First-principles data

Compound, Space group, Case, Theory, Remark, Result
C54-TiSi2, -, "(001) top surface, current in that plane and perpendicular to [110], single crystal with fully diffuse surfaces, with a the shortest axis and c the longest", r²SCAN + a Boltzmann size-effect model, not checked against measurements; its bulk resistivity comes from a calculation that missed its lab check, 295 K resistivity of a 5 nm-thick film 18.0 μΩ-cm; 295 K resistivity of a 10 nm-thick film 14.6 μΩ-cm; 295 K resistivity of a 20 nm-thick film 12.6 μΩ-cm
Ta3Be2, P4/mbm, "averaged over orientations, single crystal with fully diffuse surfaces", r²SCAN + a Boltzmann size-effect model, not checked against measurements; its bulk resistivity comes from a calculation that missed its lab check; the phonons aren't converged, 295 K resistivity of a 5 nm-thick film 42.7 μΩ-cm; 295 K resistivity of a 10 nm-thick film 37.4 μΩ-cm; 295 K resistivity of a 20 nm-thick film 35.0 μΩ-cm; 295 K resistivity of a 50 nm-thick film 33.6 μΩ-cm
C49 ZrSi2, -, "(101) top surface, current along [10-1], single crystal with fully diffuse surfaces", r²SCAN + a Boltzmann size-effect model, not checked against measurements; its bulk resistivity comes from a calculation that missed its lab check, 295 K resistivity of a 5 nm-thick film 29.8 μΩ-cm; 295 K resistivity of a 10 nm-thick film 21.8 μΩ-cm; 295 K resistivity of a 20 nm-thick film 17.5 μΩ-cm
L10 PtZn, -, "(101) top surface, current along [010], single crystal with fully diffuse surfaces", r²SCAN + a Boltzmann size-effect model, not checked against measurements; its bulk resistivity comes from a calculation that missed its lab check, 295 K resistivity of a 5 nm-thick film 14.1 μΩ-cm; 295 K resistivity of a 10 nm-thick film 9.57 μΩ-cm; 295 K resistivity of a 20 nm-thick film 6.92 μΩ-cm
Cd3In, Pm-3m, "(110) top surface, current in that plane and perpendicular to [001], single crystal with fully diffuse surfaces", PBEsol + a Boltzmann size-effect model, not checked against measurements; its bulk resistivity comes from a calculation that missed its lab check; the lattice has imaginary phonons at 295 K in one or more functionals, 295 K resistivity of a 5 nm-thick film 15.5 μΩ-cm; 295 K resistivity of a 10 nm-thick film 11.7 μΩ-cm; 295 K resistivity of a 20 nm-thick film 9.72 μΩ-cm
L12 HfIr3, -, "averaged over orientations, single crystal with fully diffuse surfaces", RPBE + a Boltzmann size-effect model, not checked against measurements; its bulk resistivity comes from a calculation that missed its lab check, 295 K resistivity of a 5 nm-thick film 21.1 μΩ-cm; 295 K resistivity of a 10 nm-thick film 16.9 μΩ-cm; 295 K resistivity of a 20 nm-thick film 14.7 μΩ-cm; 295 K resistivity of a 50 nm-thick film 13.3 μΩ-cm
LiIrAl2, Fm-3m, "(111) top surface, current in that plane and perpendicular to [10-1], single crystal with fully diffuse surfaces", r²SCAN + a Boltzmann size-effect model, not checked against measurements; its bulk resistivity comes from a calculation that missed its lab check, 295 K resistivity of a 5 nm-thick film 17.6 μΩ-cm; 295 K resistivity of a 10 nm-thick film 13.7 μΩ-cm; 295 K resistivity of a 20 nm-thick film 11.7 μΩ-cm
Li2IrIn, F-43m, "averaged over orientations, single crystal with fully diffuse surfaces", RPBE + a Boltzmann size-effect model, not checked against measurements; its bulk resistivity comes from a calculation that missed its lab check, 295 K resistivity of a 5 nm-thick film 19.6 μΩ-cm; 295 K resistivity of a 10 nm-thick film 14.4 μΩ-cm; 295 K resistivity of a 20 nm-thick film 11.4 μΩ-cm; 295 K resistivity of a 50 nm-thick film 9.66 μΩ-cm
CrB-type YSi, -, "averaged over orientations, single crystal with fully diffuse surfaces", r²SCAN with spin–orbit coupling + a Boltzmann size-effect model, not checked against measurements; its bulk resistivity comes from a calculation that missed its lab check, 295 K resistivity of a 5 nm-thick film 78.5 μΩ-cm; 295 K resistivity of a 10 nm-thick film 60.0 μΩ-cm; 295 K resistivity of a 20 nm-thick film 50.3 μΩ-cm; 295 K resistivity of a 50 nm-thick film 44.7 μΩ-cm
LiNi2Si, Fm-3m, "(111) top surface, current along [10-1], single crystal with fully diffuse surfaces", r²SCAN + a Boltzmann size-effect model, not checked against measurements; its bulk resistivity comes from a calculation that missed its lab check, 295 K resistivity of a 5 nm-thick film 13.2 μΩ-cm; 295 K resistivity of a 10 nm-thick film 9.89 μΩ-cm; 295 K resistivity of a 20 nm-thick film 8.08 μΩ-cm
L12 ScRh3, -, "(110) top surface, current in that plane and perpendicular to [001], single crystal with fully diffuse surfaces", r²SCAN + a Boltzmann size-effect model, not checked against measurements; its bulk resistivity comes from a calculation that missed its lab check, 295 K resistivity of a 5 nm-thick film 20.3 μΩ-cm; 295 K resistivity of a 10 nm-thick film 17.3 μΩ-cm; 295 K resistivity of a 20 nm-thick film 15.7 μΩ-cm
L12 VRh3, -, "(110) top surface, current along [001], single crystal with fully diffuse surfaces", r²SCAN + a Boltzmann size-effect model, not checked against measurements; its bulk resistivity comes from a calculation that missed its lab check, 295 K resistivity of a 5 nm-thick film 19.2 μΩ-cm; 295 K resistivity of a 10 nm-thick film 15.0 μΩ-cm; 295 K resistivity of a 20 nm-thick film 12.6 μΩ-cm